{"formula": "polycrystalline fcc Ag interconnect line with no liner", "case": "aspect ratio of 2, T = 295 K, totally diffuse walls, grain length matching line width", "xc": "r2SCAN + a Boltzmann-Landauer line model", "remark": "not checked against measurements; some of the line model's inputs missed their lab checks; the grain boundaries' resistance may not be converged; the grain boundaries' resistance may depend on the cell", "total resistivity (8 nm wide trench) [μΩ cm]": 11.6, "total resistivity (10 nm wide trench) [μΩ cm]": 9.67, "total resistivity (15 nm wide trench) [μΩ cm]": 7.03, "total resistivity (20 nm wide trench) [μΩ cm]": 5.70, "total resistivity (50 nm wide trench) [μΩ cm]": 3.28}